Crystal & Symmetry & Method & Lowest q = 0 optical phonon frequency ν$_{opt}$ (minus sign if imaginary) [1/cm] \\
\hline
PbRuTeO6 & P312 & DFT (PBEsol) & 79.73 \\
Ta$_{2}$SnO$_{6}$ & C2/m, no. 12 & MACE-MPA-0 (machine-learned potential) & -75.47 \\
Pd$_{5}$Se & C2/m, no. 12 & SevenNet-0 (machine-learned potential) & -98.86 \\
IrSn$_{4}$ & P4/nbm, no. 125 & DFT (PBEsol) & 51.77 \\
Ta$_{2}$Mo$_{3}$ & P4/mmm, no. 123 & EAM (force field) & 54.31 \\
Pt$_{3}$Ag$_{2}$ & I4/mmm, no. 139 & DFT (PBEsol) & 60.70 \\
SrIrCoO6 & P312 & SG4 & 110.3 \\
LaRh2SbAs & P4/nmm & PET-OMat-S (machine-learned potential) & 61.28 \\
Ti$_{2}$TaNi$_{2}$Al$_{5}$ & P4/mbm, no. 127 & DFT (PBEsol) & 72.41 \\
ScPt2Zn & I-4m2 & DFT (PBEsol) & 98.96 \\
MgNbZn2 & P4/mmm & DFT (PBEsol) & 132.7 \\
Ti$_{2}$Ni$_{2}$Sn & P4$_{2}$/mnm, no. 136 & DFT (PBEsol) & 98.95 \\